First-principles data

(110) tetragonal Li₄UO₅ surface [I4/m], top layer Li, then O, from the bulk band edges
functional: r2SCAN
electron affinity: 3.4 eV

(010) monoclinic BiScO₄ surface [P2/c], top layer 2 O, then Bi, from the bulk band edges
functional: HSE06
electron affinity: 5.7 eV